Crystal, System, Theory, Remark, log10 of the uptake rate ratio of Ru(0001) to SiO2 at 150 °C, log10 of the uptake rate ratio of Ru(0001) to SiO2 at 250 °C, log10 of the uptake rate ratio of Ru(0001) to SiO2 at 350 °C
"bare ruthenium(0001) versus amorphous SiO2, OH coverage 4.1 nm⁻²", "initial uptake of tetrakis(dimethylamido)titanium after the inhibitor acetylacetone (enol) (100 Pa; a full layer wherever it stays), precursor partial pressure 10 Pa", transition-state theory on optB88-vdW//r2SCAN+rVV10 (no better than guessing on published processes), "r2SCAN+rVV10 missed its lab check on sticking probabilities; first steps on ideal surfaces, not a film's selectivity; one patch of a glass that a learned potential made; the slab has a lower form; this approach missed its lab check on selectivity; uptake on SiO2 may be too high", -4.7, -5.9, -6.6